When a neutral Hf interstitial in Hf3TaSe8 in P-3m1 (36-atom cell, from the pure elements) is calculated with r2SCAN+D3(BJ), the defect formation enthalpy ΔH_f is -1.6 eV. We ran DFT-r2SCAN on a V_Nb^0 center in Y3NbO7 in #20 (44-atom cell, from the pure elements) and found that its defect formation enthalpy ΔH_f is 16.7 eV. When a V_Bi^0 center (site 1 of 2) in ordered Cs0.5Rb0.5CaBi in #99 (24-atom cell, from the pure elements) is calculated with DFT (LDA) (remark: doubtful: it includes the strain energy of another functional's geometry), the defect formation enthalpy ΔH_f is 3.5 eV. When a V_C^0 center in Nb4GeC2Sb in #187 (32-atom cell, from the pure elements) is calculated with DFT-r2SCAN, the defect formation enthalpy ΔH_f is 2.2 eV. We ran DFT-PBEsol on an Y_i^0 center in MgY2S3 in #164 (24-atom cell, from the pure elements) and found that its defect formation enthalpy ΔH_f is 4.4 eV. We ran DFT-r2SCAN on a neutral O vacancy (site 2 of 2) in La2NiGaO6 in C2/m (40-atom cell, from the pure elements) and found that its defect formation enthalpy ΔH_f is 2.7 eV. We ran r2SCAN+rVV10 on a V_Zn^0 center in NiAu2Zn in #123 (32-atom cell, from the pure elements) and found that its defect formation enthalpy ΔH_f is 1.4 eV. We ran DFT-HSE06 on a Ta_Nb^0 center in ordered Ta0.5Nb0.5W3 in #123 (32-atom cell, from the pure elements) (remark: doubtful: it includes the strain energy of another functional's geometry) and found that its defect formation enthalpy ΔH_f is -0.1 eV. When a V_Sn^0 center (next to 3 S and 3 Se) in TiSn3S6Se2 in #164 (36-atom cell, from the pure elements) is calculated with PET-OMat-S+D3(BJ) (machine-learned potential), the defect formation enthalpy ΔH_f is 2.1 eV. When a V_P^0 center (next to 1 Al and 3 In) in In2AlP3 in #21 (24-atom cell, from the pure elements) is calculated with DFT-r2SCAN, the defect formation enthalpy ΔH_f is 3.1 eV. We ran PET-OMAD-S (machine-learned potential) on a V_Ga^0 center in NbPt6Ga in #123 (32-atom cell, from the pure elements) and found that its defect formation enthalpy ΔH_f is 1.9 eV. We ran PBEsol+D3(BJ) on a V_Sb^0 center (site 1 of 3) in ordered InP0.5Sb0.5 in #156 (36-atom cell, from the pure elements) (remark: doubtful: it includes the strain energy of another functional's geometry) and found that its defect formation enthalpy ΔH_f is 2.0 eV. When a V_Au^0 center in La2PtAuZn4 in #38 (32-atom cell, from the pure elements) is calculated with TM (remark: doubtful: it includes the strain energy of another functional's geometry), the defect formation enthalpy ΔH_f is 1.7 eV. We ran DFT-r2SCAN on a V_Y^0 center (next to 6 Sb) in Y4Sb3Bi in #221 (32-atom cell, from the pure elements) and found that its defect formation enthalpy ΔH_f is 5.3 eV. When an I_Br^0 center in Rb2PdI2Br4 in #139 (36-atom cell, from the pure elements) is calculated with DFT-HSE06 (remark: doubtful: it includes the strain energy of another functional's geometry), the defect formation enthalpy ΔH_f is 0.4 eV. We ran DFT-r2SCAN on a neutral In vacancy in InGaB2N4 in I-42m (32-atom cell, from the pure elements) and found that its defect formation enthalpy ΔH_f is 3.2 eV. We ran vdW-DF on a V_S^0 center (site 4 of 8) in TaW2MoS8 in #8 (24-atom cell, from the pure elements) (remark: doubtful: it includes the strain energy of another functional's geometry) and found that its defect formation enthalpy ΔH_f is 2.7 eV. When a V_Nb^0 center in ZrNbCo4 in #216 (24-atom cell, from the pure elements) is calculated with DFT-PBEsol, the defect formation enthalpy ΔH_f is 1.6 eV. When a Ru_Ir^0 center in Ru5Ir in #189 (36-atom cell, Ir-rich) is calculated with DFT-HSE06 (remark: doubtful: it includes the strain energy of another functional's geometry), the defect formation enthalpy ΔH_f is 0.2 eV. We ran DFT (LDA) on a V_Te^0 center (next to 2 Mn and 4 Sn) in MnSn4Te5 in #79 (30-atom cell, from the pure elements) (remark: not the ground state; doubtful: it includes the strain energy of another functional's geometry) and found that its defect formation enthalpy ΔH_f is 2.4 eV. When a V_Ba^0 center (3-fold site) in Ba3Sc2Bi4 in #12 (27-atom cell, from the pure elements) is calculated with DFT-HSE06 (remark: doubtful: it includes the strain energy of another functional's geometry), the defect formation enthalpy ΔH_f is 4.2 eV. When a neutral Hg-on-Cd antisite (site 2 of 5) in Cd5HgS3Se3 in Cm (36-atom cell, from the pure elements) is calculated with DFT-HSE06, the defect formation enthalpy ΔH_f is 1.0 eV. When a V_Ga^0 center (site 2 of 5) in InGa5As4Sb2 in #156 (36-atom cell, from the pure elements) is calculated with DFT-PBEsol (remark: doubtful), the defect formation enthalpy ΔH_f is 1.7 eV. We ran optB88-vdW on a Te_Ta^0 center (next to 6 Se) in ordered TaWSe3.5Te0.5 in #6 (24-atom cell, from the pure elements) (remark: doubtful: it includes the strain energy of another functional's geometry) and found that its defect formation enthalpy ΔH_f is 5.5 eV. We ran DFT-PBEsol on a Cu_Co^0 center in Nb2Co3Cu in #166 (24-atom cell, from the pure elements) (remark: doubtful: the cells may be in different spin or electronic states, so their differences needn't come from the stated change) and found that its defect formation enthalpy ΔH_f is 0.4 eV. We ran DFT-PBEsol on a neutral Sn-on-Au antisite (next to 1 Au, 1 In and 6 Sn) in PdAu3In3Sn3 in P3m1 (30-atom cell, from the pure elements) and found that its defect formation enthalpy ΔH_f is 0.9 eV. We ran DFT-PBEsol on a Pd_Bi^0 center in Pd9AgBi2 in #123 (24-atom cell, from the pure elements) and found that its defect formation enthalpy ΔH_f is 1.3 eV. We ran DFT-PBEsol on a V_Zn^0 center (site 2 of 4) in ScHf3Zn8 in #156 (36-atom cell, from the pure elements) and found that its defect formation enthalpy ΔH_f is 2.1 eV. We ran MS-B86bl on a V_Sb^0 center in Ti4SiC2Sb in #187 (32-atom cell, from the pure elements) (remark: doubtful: it includes the strain energy of another functional's geometry) and found that its defect formation enthalpy ΔH_f is 0.9 eV. We ran PET-MAD-S 1.6 (machine-learned potential) on a H_i^0 center in Ba2Rh in #164 (36-atom cell, Rh-rich) and found that its defect formation enthalpy ΔH_f is -0.5 eV. When a H_i^0 center in Zn4HfSnO8 in #10 (28-atom cell, from the pure elements) is calculated with DFT-r2SCAN, the defect formation enthalpy ΔH_f is 0.8 eV. When a Ta_W^0 center (next to 3 Se and 3 Te) in TaW3Se5Te3 in #6 (24-atom cell, from the pure elements) is calculated with BEEF-vdW (remark: doubtful: it includes the strain energy of another functional's geometry), the defect formation enthalpy ΔH_f is -0.7 eV.